Computed values

With HSE06+D3, we obtain for In1 K1 S2 (C2/c) a magnetic moment of 0.00 μB/atom.
With r2SCAN, we obtain for As3 K1 O5 (C2/m) a magnetic moment of 0.00 μB/atom.
Calculations on Ge2 Sc1 Zr1 (I4$_1$md) with r2SCAN+rVV10 yield a magnetic moment of 0.00 μB/atom.
Calculations on Mg1 O16 Si2 Ti3 V2 (P2$_1$/c) with r2SCAN yield a magnetic moment of 0.00 μB/atom.
Calculations on TlAgMg24Cd6O32 (Cm) with r2SCANh yield a magnetic moment of 0.00 μB/atom.
Calculations on Li48 N1 O22 Tc1 (Pm) with r2SCAN yield a magnetic moment of 0.00 μB/atom.
With r2SCAN+rVV10, we obtain for Li3Sr4CuAs4 (P63/mmc) a magnetic moment of 0.00 μB/atom.
With r2SCAN, we obtain for N5 Nb1 Ti4 (I4/m) a magnetic moment of 0.00 μB/atom.
With r2SCAN, we obtain for Al1 B1 Cu2 Te4 (I-4) a magnetic moment of 0.00 μB/atom.
With r2SCAN, we obtain for Al1 Cu1 P4 Si2 (I-4) a magnetic moment of 0.00 μB/atom.
Calculations on B1 La1 Pt2 (P6$_2$22) with r2SCAN yield a magnetic moment of 0.00 μB/atom.
With r2SCAN+rVV10, we obtain for Al1 Ga1 Mg4 Na2 Te8 (P1) a magnetic moment of 0.00 μB/atom.
Calculations on Bi1 Ge4 Sb3 Ti4 (P4/nmm) with r2SCAN yield a magnetic moment of 0.00 μB/atom.
With PBEsol, we obtain for Bi1 Cd1 O6 P1 Zn1 (Pnma) a magnetic moment of 0.00 μB/atom.
With r2SCANh, we obtain for CaY7Mn7ThO24 (P1) a magnetic moment of 0.70 μB/atom.
With r2SCAN+rVV10, we obtain for Se3 Sn1 Sr2 (C2/m) a magnetic moment of 0.00 μB/atom.
Calculations on Y4BiSb3 (R-3m) with r2SCAN yield a magnetic moment of 0.00 μB/atom.
Calculations on Ce2 O8 Sr5 (Cmcm) with r2SCAN (remark: the magnetic order is undecided) yield a magnetic moment of 0.13 μB/atom.
With r2SCAN+rVV10, we obtain for Ba7 Bi1 Rh2 (Cmc2$_1$) (remark: the magnetic order is undecided) a magnetic moment of 0.04 μB/atom.
With r2SCAN+rVV10, we obtain for Cs1 In4 Na3 Te8 (Pccm) a magnetic moment of 0.00 μB/atom.
Calculations on C$_4$H$_4$I$_2$ (P-1) with r2SCAN+rVV10 yield a magnetic moment of 0.00 μB/atom.
Calculations on Zr4Se5 (I4/m) with r2SCAN yield a magnetic moment of 0.00 μB/atom.
With r2SCAN, we obtain for Cr1 Mn11 N1 P23 (P1) (remark: the magnetic order is undecided) a magnetic moment of 0.02 μB/atom.
With r2SCAN, we obtain for Mg1 O4 W1 (C2/m) a magnetic moment of 0.00 μB/atom.